Simulation summary

When an In atom (bonded to 6 O; 3.00 Å from the defect) at an O vacancy holding one H (charge -1; as H on metal; the missing O was bonded to 1 In and 2 Ga; nearest metals Ga at 1.7 Å, Ga at 1.9 Å, In at 1.9 Å, In at 3.2 Å and In at 3.3 Å) in amorphous In-Ga-O with In:Ga = 2:1 is calculated with r2SCAN meta-GGA (remark: such values missed their lab check, which had only other elements; a learned potential made the glass; it may ionize in a larger cell; metals trap two of the electrons, and in HSE06 such forms are almost never as stable as charge +1), the ¹¹⁵In C_Q is 149 MHz and the electric field gradient asymmetry parameter is 0.23.

When an In atom (bonded to 5 O; to 6 O without the defect; 2.25 Å from the defect) at an O vacancy (charge +2; the missing O was bonded to 3 In; nearest metals In at 2.3 Å, In at 2.3 Å, In at 2.6 Å, In at 3.0 Å and In at 3.5 Å) in amorphous In$_2$O$_3$ is calculated with HSE06 on r²SCAN geometries (remark: such values missed their lab check, which had only other elements; a learned potential made the glass; includes a lasting rearrangement of the glass), the ¹¹⁵In C_Q is 330 MHz.